Simulation summary

According to r²SCAN, neutral interstitial lithium in ordered Zr₀.₅Ti₀.₅Ge₂O₆ [C2] (36-atom cell, from the pure elements) has a formation enthalpy of -1.73 eV.
At the rev-vdW-DF2 level, a neutral Sn vacancy (site 2 of 3) in AgSn5 [Fmmm] (24-atom cell) shows a near-Fermi-level density of states (DOS, window half-width ≈ 0.4 eV) of 0.450 states/eV per atom.
According to BLYP, tungsten-site titanium in chi-WCo₃ (1 in 6) has a near-Fermi-level density of states (DOS, window half-width ≈ 0.4 eV) of 0.879 states/eV per atom, a spin polarisation of the electronic states near the Fermi level of -5.11 %, a net magnetic moment of the simulation cell (spin only) of 5.123 Bohr magnetons and a maximum local spin moment of 0.349 Bohr magnetons.
According to MACE-MPA-0 (machine-learned potential), Tc₂P₃ [C2/m] has an atomic volume of 14.2 Å3/atom.
According to GGA-PBEsol, neutral interstitial tellurium in ordered Hg₀.₄Zn₀.₆Te [Cm] (30-atom cell, from the pure elements) has a formation enthalpy of 1.79 eV.
According to GGA-PBEsol, a neutral gold vacancy (site 5 of 5) in Mg₃Au₁₂In [P4/mmm] (32-atom cell) has a near-Fermi-level density of states (DOS, window half-width ≈ 0.4 eV) of 0.325 states/eV per atom.
At the OFR2 level, indium-site rhodium in wurtzite indium nitride [P6₃mc] (1 in 18) (remark: doubtful: it includes the strain energy of another functional's geometry) shows a substitutional energy of 3.21 eV.
At the DFT-LDA level, a neutral gallium-on-silver antisite in AgGaBr₂I₂ [P1] (30-atom cell, from the pure elements) (remark: doubtful: it includes the strain energy of another functional's geometry) shows a formation enthalpy of -0.35 eV.
According to r²SCAN, the (110) surface of MoPt₂ [Immm] (13.5 Å film) has a workfunction of 5.23 eV.
According to HSE, the (11-20) surface of BeZn2SeTe2 [P3m1] (10.2 Å film) has an ionisation energy of 5.90 eV.
At the HSE level, Co substituting for Te (3-fold site) in β-As2Te3 [R-3m] (1 in 21) shows a computed widest band gap in the vicinity of the Fermi level of 0.524 eV and a computed gap between the highest occupied and lowest unoccupied levels of 0.000 eV. Experiment gives undoped As2Te3 (amorphous) an optical gap of 0.83 eV (298 K, from (αħω)^1/2 extrapolation).
According to r²SCAN, the (100) surface of YAsO [Imm2] (5.9 Å film) (remark: doubtful: the cell's symmetry or starting geometry may have kept it from a lower structure) has a near-Fermi-level density of states (DOS, window half-width ≈ 0.2 eV) of 0.263 states/eV per atom.
According to GGA-PBEsol, Zr4SnC2Se [P-6m2] has a C33 of 279.4 GPa, a C44 of 116.3 GPa, a Poisson's ratio from the Hill-averaged bulk and shear moduli of 0.226, a polycrystalline longitudinal sound velocity of 6.237 km/s, a vt (polycrystal) of 3.711 km/s and a θD^el of 477.6 K.
According to GGA-PBEsol, CoNi₄Cu [P4/mmm] has a vt (polycrystal) of 3.270 km/s and a θD^el of 496.6 K.
According to HSE, the (0001) surface of tellurium [P3₁21] (7.9 Å film) has a computed electronic band gap of 0.00 eV. Measurements on bulk Te (P3121) find a band gap of 0.34 eV (300 K).
According to r²SCAN, a neutral oxygen vacancy (next to 1 Sn) in Ba₄SrSn₃O₁₂ [Im-3m] (40-atom cell) has a near-Fermi-level density of states (DOS, window half-width ≈ 0.4 eV) of 0.656 states/eV per atom.